Computed values

amorphous indium zinc oxide with an atomic In:Zn ratio of 5:1, O atom (bonded to 3 In and 1 Zn at 1.97 to 2.30 Å), no defects, quench #5 | HSE06 on r²SCAN geometries (remark: such values missed their lab check; a learned potential made the glass) | ¹⁷O quadrupole coupling C_Q (eQV_zz/h) -2.18 MHz
amorphous InGaZnO4, O atom (bonded to 1 In, 2 Ga and 1 Zn; 2.85 Å from the defect) at an O vacancy holding one H (charge -1; as H on metal; the missing O was bonded to 2 In, 1 Ga and 1 Zn; nearest metals In at 1.8 Å, Zn at 1.9 Å, Ga at 2.3 Å, In at 2.6 Å and Zn at 3.0 Å) | LAK on r²SCAN geometries (remark: such values missed their lab check; a learned potential made the glass; it may ionize in a larger cell; metals trap two of the electrons, and in HSE06 such forms are almost never as stable as charge +1) | ¹⁷O quadrupole coupling C_Q (eQV_zz/h) -2.69 MHz
amorphous In-Ga oxide (In:Ga = 1:5), O atom (bonded to 1 In and 2 Ga; 2.69 Å from the defect) at an O vacancy holding one H (charge -1; as H on metal; the missing O was bonded to 1 In and 2 Ga; nearest metals Ga at 1.6 Å, Ga at 2.0 Å, In at 2.2 Å, Ga at 3.3 Å and Ga at 3.3 Å) | HSE06 on r²SCAN geometries (remark: such values missed their lab check; a learned potential made the glass; metals trap two of the electrons, and in HSE06 such forms are almost never as stable as charge +1) | ¹⁷O quadrupole coupling C_Q (eQV_zz/h) 4.08 MHz
amorphous In-Zn oxide (In:Zn = 1:2), O atom (bonded to 3 In and 1 Zn; to 2 In and 1 Zn without the defect; 2.41 Å from the defect) at an O vacancy holding two H (charge +2; as one H on metal and a hydroxyl; the missing O was bonded to 2 In and 1 Zn; nearest metals Zn at 1.9 Å, In at 2.0 Å, In at 2.0 Å, In at 3.2 Å and Zn at 3.9 Å) | HSE06 on r²SCAN geometries (remark: such values missed their lab check; a learned potential made the glass) | ¹⁷O quadrupole coupling C_Q (eQV_zz/h) -4.39 MHz
amorphous Ga2O3, O atom (bonded to 3 Ga at 1.83 to 2.01 Å) (the higher in coupling of 2 such), defect-free, quenched sample 8 | HSE06 on r²SCAN geometries (remark: such values missed their lab check; a learned potential made the glass) | ¹⁷O quadrupole coupling C_Q (eQV_zz/h) 5.22 MHz
amorphous Ga-Zn oxide (Ga:Zn = 1:2), O atom (bonded to 2 Ga and 1 Zn at 1.81 to 1.96 Å), defect-free, quenched sample 3 | DFT-r2SCAN (remark: such values missed their lab check; a learned potential made the glass) | ¹⁷O quadrupole coupling C_Q (eQV_zz/h) 5.78 MHz | electric field gradient asymmetry parameter 0.25
amorphous indium gallium oxide with an atomic In:Ga ratio of 1:2, O atom (bonded to 1 In and 3 Ga at 1.86 to 2.39 Å), no defects, quench #7 | DFT-r2SCAN (remark: such values missed their lab check; a learned potential made the glass) | ¹⁷O quadrupole coupling C_Q (eQV_zz/h) 3.76 MHz | electric field gradient asymmetry parameter 0.36
amorphous In-Zn oxide (In:Zn = 2:1), O atom (bonded to 2 In and 2 Zn; 3.91 Å from the defect) at an O vacancy (charge 0; the missing O was bonded to 3 In; nearest metals In at 1.9 Å, In at 2.0 Å, In at 2.5 Å, Zn at 3.0 Å and Zn at 3.1 Å) | LAK on r²SCAN geometries (remark: such values missed their lab check; a learned potential made the glass; the sign means little, as η is near 1) | ¹⁷O quadrupole coupling C_Q (eQV_zz/h) 1.75 MHz
amorphous In-Ga-Zn oxide (In:Ga:Zn = 4:2:3), O atom (bonded to 1 In and 2 Zn; 2.76 Å from the defect) at an O vacancy with one H 2.8 Å away (charge -1; as H on metal; the missing O was bonded to 3 In; the metals nearest to the vacant site are In at 1.9 Å, In at 2.0 Å, In at 2.5 Å, In at 3.1 Å and In at 3.2 Å) | LAK on r²SCAN geometries (remark: such values missed their lab check; a learned potential made the glass; metals trap two of the electrons, and in HSE06 such forms are almost never as stable as charge +1) | ¹⁷O quadrupole coupling C_Q (eQV_zz/h) 5.34 MHz
In-Ga-Zn oxide (amorphous, 3:2:1 metal atomic ratio), O atom (bonded to 1 In, 2 Ga and 1 Zn; 2.81 Å from the defect) at interstitial H (charge -1; as H on metal; nearest metals In at 1.8 Å, Zn at 2.1 Å, Ga at 2.7 Å, Zn at 3.1 Å and Ga at 3.5 Å) | HSE06 on r²SCAN geometries (remark: such values missed their lab check; a learned potential made the glass; usually not the lowest form at this charge) | ¹⁷O quadrupole coupling C_Q (eQV_zz/h) -3.04 MHz
amorphous gallium zinc oxide with an atomic Ga:Zn ratio of 2:1, O atom (bonded to 2 Ga and 1 Zn; 3.02 Å from the defect) at an O vacancy holding one H (charge -1; as H on metal; the missing O was bonded to 2 Ga and 1 Zn; nearest metals Ga at 1.6 Å, Zn at 1.8 Å, Ga at 3.1 Å, Zn at 3.4 Å and Ga at 3.5 Å) | HSE06 on r²SCAN geometries (remark: such values missed their lab check; a learned potential made the glass; metals trap two of the electrons) | ¹⁷O quadrupole coupling C_Q (eQV_zz/h) 3.01 MHz
In-Ga-Zn oxide (amorphous, 1:3:6 metal atomic ratio), O atom (bonded to 1 In, 1 Ga and 2 Zn at 1.85 to 2.21 Å), no defects, quench #8 | DFT-r2SCAN (remark: such values missed their lab check; a learned potential made the glass) | ¹⁷O quadrupole coupling C_Q (eQV_zz/h) 2.48 MHz | electric field gradient asymmetry parameter 0.80
amorphous gallium zinc oxide with an atomic Ga:Zn ratio of 1:5, O atom (bonded to 4 Zn at 1.96 to 2.09 Å), no defects, quench #7 | DFT-r2SCAN (remark: such values missed their lab check; a learned potential made the glass) | ¹⁷O quadrupole coupling C_Q (eQV_zz/h) -1.61 MHz | electric field gradient asymmetry parameter 0.86
In-Ga-Zn oxide (amorphous, 1:4:1 metal atomic ratio), O atom (bonded to 2 Ga and 1 Zn at 1.82 to 2.08 Å), no defects, quench #8 | DFT-r2SCAN (remark: such values missed their lab check; a learned potential made the glass; the sign means little, as η is near 1) | ¹⁷O quadrupole coupling C_Q (eQV_zz/h) 3.81 MHz | electric field gradient asymmetry parameter 1
In-Ga-Zn oxide (amorphous, 1:3:2 metal atomic ratio), O atom (bonded to 3 Ga; 3.88 Å from the defect) at interstitial H (charge +1; as a hydroxyl; nearest metals Zn at 2.3 Å, Ga at 2.3 Å, Zn at 2.8 Å, Ga at 2.9 Å and Ga at 3.0 Å) | LAK on r²SCAN geometries (remark: such values missed their lab check; a learned potential made the glass; includes a lasting rearrangement of the glass) | ¹⁷O quadrupole coupling C_Q (eQV_zz/h) 4.25 MHz
In-Ga-Zn oxide (amorphous, 3:1:1 metal atomic ratio), O atom (bonded to 4 In; to 3 In without the defect; 2.70 Å from the defect) at interstitial H (charge -1; as H on metal; nearest metals In at 1.8 Å, In at 2.2 Å, In at 2.8 Å, Ga at 3.6 Å and In at 3.6 Å) | HSE06 on r²SCAN geometries (remark: such values missed their lab check; a learned potential made the glass; the structure isn't a minimum in HSE06; usually not the lowest form at this charge; includes a lasting rearrangement of the glass) | ¹⁷O quadrupole coupling C_Q (eQV_zz/h) 6.36 MHz
amorphous indium gallium oxide with an atomic In:Ga ratio of 1:1, O atom (bonded to 2 In and 2 Ga; 3.30 Å from the defect) at interstitial H (charge +1; as a hydroxyl; nearest metals Ga at 2.3 Å, Ga at 2.5 Å, In at 2.7 Å, In at 2.8 Å and Ga at 3.3 Å) | HSE06 on r²SCAN geometries (remark: such values missed their lab check; a learned potential made the glass; includes a lasting rearrangement of the glass) | ¹⁷O quadrupole coupling C_Q (eQV_zz/h) 2.97 MHz
amorphous indium zinc oxide with an atomic In:Zn ratio of 1:3, O atom (bonded to 1 In and 3 Zn at 1.88 to 2.14 Å), no defects, quench #5 | HSE06 on r²SCAN geometries (remark: such values missed their lab check; a learned potential made the glass) | ¹⁷O quadrupole coupling C_Q (eQV_zz/h) -2.87 MHz
amorphous gallium zinc oxide with an atomic Ga:Zn ratio of 5:1, O atom (bonded to 3 Ga at 1.80 to 2.05 Å), no defects, quench #8 | HSE06 on r²SCAN geometries (remark: such values missed their lab check; a learned potential made the glass) | ¹⁷O quadrupole coupling C_Q (eQV_zz/h) -4.36 MHz
In-Ga-Zn oxide (amorphous, 1:2:1 metal atomic ratio), O atom (bonded to 1 In, 1 Ga and 1 Zn; 3.14 Å from the defect) at interstitial H (charge -1; as a hydroxyl; nearest metals Ga at 2.4 Å, Ga at 2.5 Å, In at 3.1 Å, Ga at 3.3 Å and Ga at 3.3 Å) | LAK on r²SCAN geometries (remark: such values missed their lab check; a learned potential made the glass; metals trap two of the electrons, and in HSE06 such forms are almost never as stable as charge +1; includes a lasting rearrangement of the glass) | ¹⁷O quadrupole coupling C_Q (eQV_zz/h) 5.07 MHz
In-Ga-Zn oxide (amorphous, 2:1:3 metal atomic ratio), O atom (bonded to 2 In and 2 Zn; to 1 In and 2 Zn without the defect; 2.99 Å from the defect) at an O vacancy (charge 0; the missing O was bonded to 1 In and 3 Zn; nearest metals In at 1.4 Å, Zn at 1.9 Å, Zn at 2.0 Å, Zn at 2.2 Å and Zn at 3.2 Å) | HSE06 on r²SCAN geometries (remark: such values missed their lab check; a learned potential made the glass) | ¹⁷O quadrupole coupling C_Q (eQV_zz/h) 4.64 MHz
In-Ga-Zn oxide (amorphous, 1:1:2 metal atomic ratio), O atom (bonded to 4 Zn; 2.90 Å from the defect) at an O vacancy holding one H (charge -1; as H on metal; the missing O was bonded to 1 In, 1 Ga and 2 Zn; nearest metals In at 2.0 Å, Zn at 2.0 Å, Zn at 2.1 Å, Ga at 2.2 Å and Zn at 3.4 Å) | DFT-r2SCAN (remark: such values missed their lab check; a learned potential made the glass; metals trap two of the electrons, and in HSE06 such forms are almost never as stable as charge +1) | ¹⁷O quadrupole coupling C_Q (eQV_zz/h) 2.68 MHz | electric field gradient asymmetry parameter 0.60
amorphous gallium zinc oxide with an atomic Ga:Zn ratio of 1:1, O atom (bonded to 2 Ga and 1 Zn; 3.27 Å from the defect) at an O vacancy (charge 0; the missing O was bonded to 1 Ga and 2 Zn; nearest metals Ga at 1.4 Å, Zn at 1.5 Å, Zn at 1.8 Å, Ga at 3.3 Å and Ga at 3.4 Å) | DFT-r2SCAN (remark: such values missed their lab check; a learned potential made the glass) | ¹⁷O quadrupole coupling C_Q (eQV_zz/h) 4.91 MHz | electric field gradient asymmetry parameter 0.41
In-Ga-Zn oxide (amorphous, 2:3:1 metal atomic ratio), O atom (bonded to 2 In and 1 Ga; 2.92 Å from the defect) at an O vacancy (charge 0; the missing O was bonded to 1 In and 2 Ga; nearest metals In at 1.6 Å, Ga at 1.8 Å, Ga at 2.1 Å, In at 2.9 Å and In at 3.6 Å) | DFT-r2SCAN (remark: such values missed their lab check; a learned potential made the glass) | ¹⁷O quadrupole coupling C_Q (eQV_zz/h) -4.65 MHz | electric field gradient asymmetry parameter 0.47
amorphous In-Ga oxide (In:Ga = 2:1), O atom (bonded to 3 In and 1 Ga at 1.90 to 2.31 Å), defect-free, quenched sample 5 | HSE06 on r²SCAN geometries (remark: such values missed their lab check; a learned potential made the glass) | ¹⁷O quadrupole coupling C_Q (eQV_zz/h) -2.55 MHz
amorphous In-Zn oxide (In:Zn = 1:5), O atom (bonded to 4 Zn; 2.86 Å from the defect) at an O vacancy (charge 0; the missing O was bonded to 2 In and 2 Zn; nearest metals Zn at 1.7 Å, In at 1.9 Å, In at 2.3 Å, Zn at 2.3 Å and Zn at 2.9 Å) | HSE06 on r²SCAN geometries (remark: such values missed their lab check; a learned potential made the glass; it may ionize in a larger cell; the sign means little, as η is near 1) | ¹⁷O quadrupole coupling C_Q (eQV_zz/h) -2.11 MHz
amorphous In-Ga-Zn oxide (In:Ga:Zn = 2:1:2), O atom (bonded to 2 In and 2 Zn; 3.74 Å from the defect) at interstitial H (charge -1; as a hydroxyl; nearest metals Zn at 2.5 Å, In at 2.7 Å, In at 2.8 Å, In at 3.0 Å and Zn at 3.1 Å) | LAK on r²SCAN geometries (remark: such values missed their lab check; a learned potential made the glass; metals trap two of the electrons, and in HSE06 such forms are almost never as stable as charge +1; includes a lasting rearrangement of the glass) | ¹⁷O quadrupole coupling C_Q (eQV_zz/h) 2.40 MHz
In<sub>2</sub>O<sub>3</sub> in the amorphous phase, O atom (of a hydroxyl; neighbours In at 2.22 Å (which has 5 O), In at 2.30 Å (6 O), In at 2.38 Å (6 O); H at 0.980 Å; 0.98 Å from the defect) at interstitial H (charge +1; as a hydroxyl; nearest metals In at 2.4 Å, In at 2.6 Å, In at 2.7 Å, In at 2.9 Å and In at 3.0 Å) | HSE06 on r²SCAN geometries (remark: such values missed their lab check; a learned potential made the glass) | ¹⁷O quadrupole coupling C_Q (eQV_zz/h) -4.70 MHz | electric field gradient asymmetry parameter 0.18
In-Ga-Zn oxide (amorphous, 1:1:4 metal atomic ratio), O atom (bonded to 1 Ga and 4 Zn; to 1 Ga and 3 Zn without the defect; 3.39 Å from the defect) at an O vacancy holding one H (charge -1; as H on metal; the missing O was bonded to 1 Ga and 2 Zn; nearest metals Zn at 1.4 Å, Ga at 1.8 Å, Zn at 2.0 Å, Zn at 3.4 Å and In at 3.6 Å) | HSE06 on r²SCAN geometries (remark: such values missed their lab check; a learned potential made the glass; it may ionize in a larger cell; metals trap two of the electrons, and in HSE06 such forms are almost never as stable as charge +1) | ¹⁷O quadrupole coupling C_Q (eQV_zz/h) 3.34 MHz
In-Ga-Zn oxide (amorphous, 10:1:1 metal atomic ratio), O atom (bonded to 4 In; 3.66 Å from the defect) at an O vacancy (charge +2; the missing O was bonded to 4 In; nearest metals In at 2.3 Å, In at 2.5 Å, In at 2.5 Å, In at 3.1 Å and In at 3.6 Å) | HSE06 on r²SCAN geometries (remark: such values missed their lab check; a learned potential made the glass) | ¹⁷O quadrupole coupling C_Q (eQV_zz/h) -1.57 MHz